According to r²SCAN, V5MoCr4 (space group P4/mmm) has a bulk modulus of 145 GPa.
According to r2SCAN+rVV10, Tl2PbIn2Cl6 (space group C2/m) has a mean Bader charge (Tl) of 0.74 e, a mean Bader charge (Pb) of 1.32 e, a mean Bader charge (In) of 0.77 e and a mean Bader charge (Cl) of -0.72 e.
According to r²SCAN, Zr7Zn (space group P4/mmm) has an interband ε2 (3 eV) of 15 and an interband ε2 (5 eV) of 8.3.
According to r²SCAN, Y5CuW8O32 (space group C2) has an electron effective mass of 2.80 electron masses.
At the r²SCAN level, V3Ir4Al8 (space group Pm-3m) shows a nearest neighbours (Ir–Al) of 2.58 Å and a nearest neighbours (V–Al) of 2.63 Å.
At the r²SCAN level, CaY2CSb (space group P4/mmm) shows a plasma frequency of 3.44 eV, a rms Fermi velocity of 5.22 ×10⁵ m/s, a resistivity times mean free path of 22.2 ×10⁻¹⁶ Ω m², a lowest plasma frequency of 3.30 eV, a highest plasma frequency of 3.70 eV and a resistivity times mean free path along best axis of 20.2 ×10⁻¹⁶ Ω m².
At the r²SCAN level, Ag4ZnF6 (space group P4/mnc) shows a volume of 13.8 Å³ per atom.
At the r²SCAN level, LaMoBO6 (space group P2_1/c) shows an energy above hull of 1 meV/atom, a cohesive energy of 6.47 eV/atom and a density of 4.90 g/cm³.
According to r²SCAN, CrRhAs2 (space group Pmc2_1) has an electrons per atom (filled shells, As 4p) of 3.5 and a band centre from the Fermi level (filled shells, As 4p) of -4.26 eV.
At the r2SCAN shifted to the HSE06 gap level, Cu2ZnF8 (space group P4/mcc) shows an onset of direct absorption at 1 per μm of 3.80 eV, a calculated onset above band gap of 0.30 eV, an onset of direct absorption at 10 per μm of 4.00 eV, a direct absorption at 589 nm of 0.00 per μm and an efficiency of an ideal solar cell 0.5 μm thick by direct absorption of 0.3 %.
According to r2SCAN+U, RbPu2Br6 (space group P-31m) has an energy above hull of 0.0 meV/atom and a density of 4.68 g/cm³.
According to r²SCAN, Mn2Cu5Au5 (space group C2/m) has a magnetic moment of 0.00 μB per atom.
According to r2SCAN+U, Tl4CdPu3O12 (space group Im-3m) has a nearest neighbours (Pu–O) of 1.93 Å, a nearest neighbours (Cd–O) of 2.36 Å and a nearest neighbours (Tl–O) of 3.03 Å.
At the r²SCAN level, Pd3Pt3In2 (space group Pmmm) shows a nearest neighbours (Pd–In) of 2.82 Å, a nearest neighbours (Pd–Pt) of 2.82 Å and a nearest neighbours (Pt–Pt) of 2.82 Å.
At the r²SCAN level, ordered Ge0.5Si0.5 (space group P-6m2) shows a bulk over shear modulus of 1.34, a longitudinal sound speed of 6.55 km/s, a transverse sound speed of 4.00 km/s, a mean sound speed of 4.42 km/s, a Debye temperature of 475 K and a minimum lattice thermal conductivity of 1.1 W/(m K).
According to r²SCAN, Ac2SeO6 (space group Fm-3m) has a mean Bader basin volume (Ac) of 20.0 Å³, a mean Bader basin volume (Se) of 6.0 Å³ and a mean Bader basin volume (O) of 12.5 Å³.